## RuO2 (P42/mnm)
LDA results
DOS within ~0.4 eV of EF: 0.674 states/eV per atom

## Ga5N2P2As (No. 44), (1 0 0) facet, 7.3 Å slab
LDA results
EA: 4.49 eV

## RhPd3 (I4/mmm)
r2SCAN results
magnetization M: 0.63 μ_B/atom

## Ti8HfVGe6 (No. 121)
r2SCAN results
atomic volume: 16.0 Å^3/atom

## Al3B2As5 (No. 119), (1 0 0) facet, 5.6 Å slab
PBEsol results
surface energy per unit area: 0.87 J/m^2

## Hf3Ti3GeSi2 (P-62m), (10-10) surface, 18.1 Å film
HSE06 results
remark: doubtful: it includes the strain energy of another functional's geometry
surface energy per unit area: 2.62 J/m^2

## P2WO8 (C2/m), Si substituting for P (site 2 of 2), 1 in 8
HSE06 results
calculated HOMO-LUMO gap: 2.260 eV
net magnetic moment of the simulation cell (spin only): 1 μ_B
largest atomic spin magnetic moment: 0.458 μ_B

## PtCu6 (No. 148), neutral Pt vacancy, calculated in a cell of 28 atoms
HSE12s results
DOS within ~0.4 eV of EF: 0.238 states/eV per atom